{"formula": "hexagonal DyZnTl", "sg": "P6_3/mmc", "xc": "GGA-PBEsol", "average volume per atom [Å³ per atom]": 22.6}
{"formula": "FeI2", "case": "2D sheet, -2% uniaxial strain along a shortest lattice vector", "xc": "GGA-PBEsol", "average nearest-neighbor distance ⟨dNN⟩ [Å]": 2.752, "z_max − z_min of the atomic positions [Å]": 3.233, "shortest center-to-vertex distance in the Fe coordination polyhedron [Å]": 2.752, "longest Fe bond length in the first coordination shell [Å]": 2.773, "in-plane transverse strain [%]": 0.435}